Within mBEEF, a neutral Te interstitial in AgAlSiTe4 in I-4 (35-atom cell, from the pure elements) (remark: doubtful: it includes the strain energy of another functional's geometry) is found to have an E_form of 2.20 eV.
Within DFT (PBEsol), Ca5Pd4Au in P4/mmm (remark: without LO-TO splitting) is found to have a highest optical phonon frequency at Γ of 242 cm^-1.
S-site N (next to 2 Mo and 1 Ta) in a sheet of TaMoS₂Se₂ (1 in 12) was studied in r2SCAN meta-GGA, where its substitutional energy equals 1.74 eV.
Within OFR2, YLuSc₂InN₅ in C2, no. 5 (remark: doubtful: it includes the strain energy of another functional's geometry) is found to have a formation enthalpy of -1.64 eV/atom.
Within MS0, a (110)-oriented surface of BaCu₄P₂ in C2/m, no. 12 (7.6 Å film) is found to have an E_vac − E_F of 4.40 eV.
Te-site N (3-fold site) in Chevrel-phase Mo₃Te₄ (1 in 16) was studied in HSE06 hybrid DFT (remark: doubtful: it includes the strain energy of another functional's geometry), where its substitutional energy equals 1.08 eV.
The (11-20) surface of ScVB4 in P6/mmm (7.6 Å film) was studied in HSE12, where its density of states within about 0.2 eV of the Fermi energy equals 0.230 states/eV per atom.
A neutral O vacancy in SrRuTeO6 in P312 (27-atom cell, from the pure elements) was studied in MACE-MPA-0 (machine-learned potential), where its E_form equals 2.92 eV.
MgPrPtIn₃ in Pmma, no. 51 was studied in MACE-MPA-0 (machine-learned potential), where its V/N equals 23.4 A^3/atom.
W₂Ru₆SiGe₃ in I4mm, no. 107 was studied in PET-OMat-S (machine-learned potential), where its B_0 equals 244 GPa.
A neutral Co-on-Ti antisite in TiCoAl2 in P4/mmm (32-atom cell, from the pure elements) was studied in MACE-MPA-0 (machine-learned potential), where its E_form equals 0.64 eV.
Within r²SCAN+D3(BJ), S-site Cl (site 1 of 4) in Hf₄S₄Se₃Te in P3m1, no. 156 (1 in 12) is found to have a lattice parameter a of 3.705 Å, a unit-cell edge length c of 24.61 Å, an average bond length at the dopant site (3 nearest neighbors) of 2.711 Å and a relative change in volume per atom of -0.042 %.